Simulation summary

## rhombohedral NiZn<sub>2</sub>Cu<sub>4</sub> (R3m), same cell size and shape as NiAg<sub>2</sub>Cu<sub>4</sub>
DFT-PBEsol results
mean distance to the nearest neighbour: 2.552 Å
mean distance from the Zn site to its 12 nearest neighbours: 2.699 Å

## monoclinic LiScTaCoCu<sub>2</sub>Al<sub>3</sub> (Pm)
DFT-r2SCAN results
bulk modulus: 108 GPa